formula, symmetry, system, functional, remark, result
InGaZnO4, "P2/m, No. 10", "Zn(Ga)-Ga(Zn) complex, Ga and Zn ordered in rows, charge 0, atom: Ga with 5 O at 1.86 to 2.09 Å, part of the defect", HSE06 ΔSCF on r²SCAN geometries, "such values missed their lab check, which had only other elements", Ga 2p core-level binding energy shift from the defect-free crystal 0.14 eV
amorphous Ga2O3 (a-Ga2O3), -, "Ga atom (neighbours O at 1.89, 1.91, 2.03 and 2.06 Å; H at 1.52 Å; nearest metal Ga at 2.84 Å; 1.52 Å from the defect) at an O vacancy holding one H (charge -1; as H on metal; the missing O was bonded to 3 Ga; nearest metals Ga at 1.6 Å, Ga at 1.6 Å, Ga at 2.1 Å, Ga at 3.3 Å and Ga at 3.4 Å)", r²SCAN ΔSCF, "not checked against measurements; a learned potential made the glass; metals trap two of the electrons, and in HSE06 such forms are almost never as stable as charge +1; without the cell's charged background, about 0.2 eV higher per unit of positive charge", gallium 2p core-level binding energy minus its mean value in the film without defects -0.30 eV
In-Ga-O in the amorphous phase (In:Ga at. ratio 1:2), -, "Ga atom (with a share of the trapped electrons; neighbours O at 1.86, 1.96, 2.01 and 2.14 Å; nearest metal In at 2.91 Å; 1.93 Å from the defect) at an O vacancy (charge 0; the missing O was bonded to 1 In and 3 Ga; nearest metals In at 1.8 Å, Ga at 1.9 Å, Ga at 2.3 Å, Ga at 2.3 Å and Ga at 3.2 Å)", LAK ΔSCF on r²SCAN geometries, not checked against measurements; a learned potential made the glass, gallium 2p core-level binding energy minus its mean value in the film without defects -0.37 eV
Ga-Zn-O in the amorphous phase (Ga:Zn at. ratio 2:1), -, "Ga atom (neighbours O at 1.91, 1.92, 2.11 and 2.17 Å; H at 1.54 Å; nearest metal Ga at 2.83 Å; 1.54 Å from the defect) at an O vacancy holding one H (charge -1; as H on metal; the missing O was bonded to 3 Ga; nearest metals Ga at 1.4 Å, Ga at 1.6 Å, Ga at 2.2 Å, Ga at 3.4 Å and Zn at 3.4 Å)", r²SCAN ΔSCF, "not checked against measurements; a learned potential made the glass; metals trap two of the electrons, and in HSE06 such forms are almost never as stable as charge +1; without the cell's charged background, about 0.2 eV higher per unit of positive charge", gallium 2p core-level binding energy minus its mean value in the film without defects 0.01 eV
"amorphous multicomponent oxide with In, Ga and Zn cations in a mole ratio of 1:3:6", -, "Ga atom (with a share of the trapped electrons; neighbours O at 1.87, 1.91 and 1.96 Å; nearest metal In at 2.73 Å; 4.15 Å from the defect) at interstitial H (charge -1; as a hydroxyl; nearest metals Ga at 2.4 Å, Zn at 2.6 Å, In at 2.7 Å, In at 2.7 Å and Zn at 3.0 Å)", r²SCAN ΔSCF, "not checked against measurements; a learned potential made the glass; metals trap two of the electrons, and in HSE06 such forms are almost never as stable as charge +1; without the cell's charged background, about 0.2 eV higher per unit of positive charge", gallium 2p core-level binding energy minus its mean value in the film without defects -0.31 eV
In-Ga-O in the amorphous phase (In:Ga at. ratio 3:1), -, "Ga atom (neighbours O at 1.94, 1.95, 1.95 and 1.98 Å; H at 1.66 Å; nearest metal In at 2.96 Å; 1.66 Å from the defect) at an O vacancy holding two H (charge 0; as two H on metals; the missing O was bonded to 2 In and 2 Ga; nearest metals Ga at 2.1 Å, In at 2.1 Å, Ga at 2.2 Å, In at 2.5 Å and Ga at 3.3 Å)", r²SCAN ΔSCF, not checked against measurements; a learned potential made the glass, gallium 2p core-level binding energy minus its mean value in the film without defects -0.17 eV
ZB GaAs, -, "Zr(Ga), charge +1, atom: Ga with 4 As at 2.44 to 2.48 Å, 4.1 Å from the defect", PBEsol ΔSCF on r²SCAN geometries, "such values missed their lab check, which had only other elements; one k-point can split like atoms by about 0.3 eV", Ga 2p core-level binding energy shift from the defect-free crystal 0.25 eV
"amorphous multicomponent oxide with In, Ga and Zn cations in a mole ratio of 1:2:1", -, "Ga atom (with a share of the trapped electrons; neighbours O at 1.86, 1.90 and 1.91 Å; nearest metal In at 2.60 Å; 3.02 Å from the defect) at an O vacancy holding one H (charge -1; as H on metal; the missing O was bonded to 1 In, 1 Ga and 1 Zn; nearest metals Ga at 1.7 Å, In at 2.1 Å, Zn at 2.5 Å, Ga at 2.9 Å and Ga at 3.1 Å)", LAK ΔSCF on r²SCAN geometries, "not checked against measurements; a learned potential made the glass; it may ionize in a larger cell; metals trap two of the electrons, and in HSE06 such forms are almost never as stable as charge +1; without the cell's charged background, about 0.2 eV higher per unit of positive charge", gallium 2p core-level binding energy minus its mean value in the film without defects -1.17 eV
amorphous In-Ga-Zn oxide (In:Ga:Zn = 10:1:1), -, "Ga atom (neighbours O at 1.82, 1.82, 1.89 and 1.89 Å; nearest metal In at 3.04 Å), defect-free, quenched sample 1", HSE06 ΔSCF on r²SCAN geometries, not checked against measurements; a learned potential made the glass, gallium 2p core-level binding energy minus its mean value in the film without defects 0.46 eV
amorphous In-Ga-Zn oxide (In:Ga:Zn = 1:4:1), -, "Ga atom (with a share of the trapped electrons; neighbours O at 1.86, 1.91 and 1.97 Å; nearest metal Ga at 2.44 Å; 1.61 Å from the defect) at an O vacancy holding one H (charge -1; as H on metal; the missing O was bonded to 3 Ga; nearest metals Ga at 1.5 Å, Ga at 1.6 Å, Ga at 2.1 Å, Ga at 2.7 Å and Ga at 3.4 Å)", r²SCAN ΔSCF, "not checked against measurements; a learned potential made the glass; metals trap two of the electrons, and in HSE06 such forms are almost never as stable as charge +1; without the cell's charged background, about 0.2 eV higher per unit of positive charge", gallium 2p core-level binding energy minus its mean value in the film without defects -1.01 eV
"amorphous multicomponent oxide with In, Ga and Zn cations in a mole ratio of 3:1:1", -, nearest metal to an H on metal at an O vacancy holding one H (charge +1), r²SCAN ΔSCF, "not checked against measurements; a learned potential made the glass; without the cell's charged background, about 0.2 eV higher per unit of positive charge", mean Ga 2p core-level binding-energy shift over 4 Ga sites (relative to the Ga mean in the defect-free film) 0.18 eV; ΔEB(Ga 2p) relative to the Ga average in the defect-free film (minimum of 4 Ga sites) -0.06 eV; XPS binding-energy shift of Ga 2p from the gallium average in the defect-free film (highest value among 4 sites where the probed atom is Ga) 0.46 eV
wurtzite GaN, -, "Li(Ga), charge -2, atom: Ga with 4 N at 1.88 to 1.98 Å, 3.1 Å from the defect", HSE06 ΔSCF on r²SCAN geometries, "such values missed their lab check, which had only other elements", Ga 2p core-level binding energy shift from the defect-free crystal -0.98 eV
"amorphous multicomponent oxide with In, Ga and Zn cations in a mole ratio of 1:1:2", -, "Ga atom (with a share of the trapped electrons; neighbours O at 1.87, 1.90 and 1.93 Å; nearest metal Zn at 2.53 Å; 1.55 Å from the defect) at an O vacancy (charge 0; the missing O was bonded to 1 Ga and 2 Zn; nearest metals Ga at 1.5 Å, Zn at 1.6 Å, Zn at 1.7 Å, Zn at 3.2 Å and Ga at 3.3 Å)", r²SCAN ΔSCF, not checked against measurements; a learned potential made the glass, gallium 2p core-level binding energy minus its mean value in the film without defects -0.41 eV
"amorphous multicomponent oxide with In, Ga and Zn cations in a mole ratio of 1:1:4", -, "Ga atom (neighbours O at 1.80, 1.80, 1.82 and 1.92 Å; nearest metal Zn at 2.91 Å; 2.46 Å from the defect) at interstitial H (charge +1; as a hydroxyl; nearest metals Ga at 2.5 Å, Zn at 2.5 Å, Zn at 2.5 Å, Zn at 2.6 Å and Zn at 2.9 Å)", LAK ΔSCF on r²SCAN geometries, "not checked against measurements; a learned potential made the glass; without the cell's charged background, about 0.2 eV higher per unit of positive charge", gallium 2p core-level binding energy minus its mean value in the film without defects 0.10 eV
SiO2 on polar-face GaN, -, Ga atom (bonded to 1 H at 1.82 Å and 4 N at 1.97 to 2.02 Å; bonded to the added H; 5.8 Å into the GaN from the interface at the Ga face (0001) of GaN) at interstitial H (charge -1; 5.2 Å into the GaN from the interface at the Ga face (0001) of GaN) in a stack, PBEsol ΔSCF on HSE06 geometries, atoms' shifts narrowly missed their lab check; one small model of the interface, "Ga 2p chemical shift relative to the same atom in the absence of the defect -0.67 eV; Ga 2p core-level shift in the initial-state approximation, with respect to the same atom in the absence of the defect -0.65 eV; final-state (screening) contribution to the Ga 2p binding energy shift relative to the same atom in the defect-free structure -0.02 eV"
"amorphous multicomponent oxide with In, Ga and Zn cations in a mole ratio of 1:3:2", -, "Ga atom (neighbours O at 1.81, 1.84, 1.84 and 1.88 Å; nearest metal Zn at 3.08 Å), defect-free, melt-quenched sample 7", HSE06 ΔSCF on r²SCAN geometries, not checked against measurements; a learned potential made the glass, gallium 2p core-level binding energy minus its mean value in the film without defects 0.09 eV